First-principles data

We ran TM on Y3Au2CuAl3 (#189) (remark: doubtful: it includes the strain energy of another functional's geometry) and found that its ΔE_f is -0.66 eV atom⁻¹.

We ran HSE06 hybrid DFT on Ba3Mg2As4 (#12) (at 1.5 GPa) and found that its calculated smallest direct gap is 0.269 eV.